We ran r2SCAN ΔSCF on r2SCAN+rVV10 geometries on an N atom (in C8H24N4Ta; bonded to 2 C and Ta; accepting an H bond from O; one of 4 alike) of reacted Ta(NMe2)5 (split into C8H24N4Ta (on O) and C2H6N (on Si)) on amorphous SiO2 after drying, with 1.4 free OH/nm² and exposed, strained Si centers (adsorbate coverage of 0.69 per nm²) (remark: not checked against measurements; one small patch, and a learned potential made the glass; the surface is metastable, as it has a lower form; other products may be lower) and found that its core-level N 1s binding-energy shift (relative to N bonded to 2 C and Ta in gaseous Ta(NMe2)5, the mean over its unlike such atoms) is 0.62 eV, its initial-state part of the N 1s shift (relative to N bonded to 2 C and Ta in gaseous Ta(NMe2)5, the mean over its unlike such atoms) is 1.28 eV and its final-state (screening) part of the N 1s shift (relative to N bonded to 2 C and Ta in gaseous Ta(NMe2)5, the mean over its unlike such atoms) is -0.66 eV.
We ran r2SCAN ΔSCF on a Hf(Si) center in beta-N4Si3 (charge 0, atom: N with 3 Si at 1.76 to 1.77 Å and 1 Hf at 2.85 Å, 2.8 Å from the defect) (remark: such values missed their lab check) and found that its N 1s binding energy shift with respect to the corresponding site in the pristine bulk is 0.38 eV, its ΔEB(N 1s) relative to the perfect-crystal N site average is 0.48 eV, its initial-state term of ΔEB(N 1s) (defective minus perfect crystal, same site) is 0.52 eV and its core-hole screening component of the nitrogen 1s XPS chemical shift vs. the same crystallographic site in the defect-free crystal is -0.14 eV.
We ran PBEsol ΔSCF on HSE06 geometries on an N atom (bonded to 4 Si at 1.74 to 2.02 Å; 2.4 Å from the defect's centre; 6.1 Å into the amorphous Si3N4 from the interface) at an N vacancy (charge -3; 4.6 Å into the amorphous Si3N4 from the interface) in a stack of SiO2 on Si3N4 (remark: atoms' shifts narrowly missed their lab check; one small model of the interface; atoms move off their sites) and found that its N 1s core-level shift (CLS) referenced to the same atom in the defect-free cell is -0.87 eV, its initial-state term of ΔEB(N 1s) relative to the same atom in the defect-free model is -0.58 eV and its N 1s ΔBE, final-state part (with defect minus without, same atom) is -0.29 eV.
When an N atom (in NH; bonded to H, and to 3 Ru of the surface) of reacted atomic N (turned into NH (with H from the slab, on Ru)) on H_fcc/Ru(0001) at θ_H = 1 (adsorbate coverage of 0.99 per nm²) is calculated with r2SCAN ΔSCF on r2SCAN+rVV10 geometries (remark: not checked against measurements; other products may be lower), the N 1s binding energy shift relative to N bonded to 3 H in gas-phase NH3, with the work function of the adsorbate-free surface added is -3.07 eV, the initial-state N 1s binding energy shift (vs. N bound to 3 H in gaseous NH3, work function of the adsorbate-free surface added) is 2.43 eV and the screening contribution to the N 1s binding energy shift with respect to N bound to 3 H in gaseous NH3, with the work function of the adsorbate-free surface added is -5.50 eV.
We ran HSE06 ΔSCF on r2SCAN+rVV10 geometries on an N atom (in C8H25HfN4; bonded to 2 C and Hf; one of 2 alike) of reacted Hf(NMe2)4 (turned into C8H25HfN4 (with H from the slab, on Hf and O)) on monoclinic HfO2(001) hydroxylated to 7.6 bridged OH groups/nm² (adsorbate coverage of 0.95 per nm²) (remark: not checked against measurements; other products may be lower) and found that its N 1s binding energy shift relative to N bonded to 2 C and one Hf in gas-phase TDMAH is -0.16 eV.
We ran HSE06 ΔSCF on r2SCAN+rVV10 geometries on an N atom (in C2H6N; bonded to 2 C, and to Al of the surface) of the adsorbed product of the step Hf(NMe2)4 → Hf(NMe2)3* + NMe2* on bare, unpassivated (10-10) AlN (adsorbate coverage of 1.08 per nm²) (remark: not checked against measurements; the product may have lower forms) and found that its N 1s binding energy shift relative to N bonded to 2 C and one Hf in gas-phase TDMAH is -0.29 eV.